DFT results

Task: estimate the r²SCAN result for Zn2In3MnS8 [R-3m].
Answer: net magnetic moment 0.29 μB/atom

Task: estimate the WC result for Sc4TiCd5 [P4/mmm].
Answer: net magnetic moment 0.13 μB/atom

Task: estimate the GGA-PBEsol result for CoSnO3 [R-3] (uniaxially strained by -3% along [0001]).
Answer: net magnetic moment 0.60 μB/atom

Q: What does r²SCAN give for Co2Pd4Ni3 [C2/m]?
A: The net magnetic moment is 0.87 μB/atom.

Q: What does LDA give for VCuTe2 [P21/m] (90° spin spiral)?
A: The net magnetic moment is 0.00 μB/atom.

Task: estimate the HSE result for Co2Fe2Ni3 [Cm] (on the lattice of Co2Pd2Ni3).
Answer: net magnetic moment 1.87 μB/atom

Q: What does r²SCAN give for MgCoAu2B [P4/mmm] (at the lattice parameters of MgCoCu2B)?
A: The net magnetic moment is 0.24 μB/atom.

Q: What does r²SCAN give for UCuSn [P63/mmc]?
A: The net magnetic moment is 1.01 μB/atom.

Task: estimate the r²SCAN result for Ca2MnSbO6 [C2/m] (applied [001]–[010] shear of +2.4%) (remark: not the ground state).
Answer: net magnetic moment 0.40 μB/atom

Task: estimate the r²SCAN result for Fe3Mn2Pt4Cu3 [P2/m].
Answer: net magnetic moment 0.99 μB/atom

Task: estimate the r2SCAN+rVV10 result for LuCoGaO4 [Cm] (external pressure of 12 GPa).
Answer: net magnetic moment 0.00 μB/atom

Q: What does GGA-PBEsol give for Mn7Pb [Fm-3m] (at the lattice parameters of Mn7Ge) (remark: doubtful)?
A: The net magnetic moment is 0.75 μB/atom.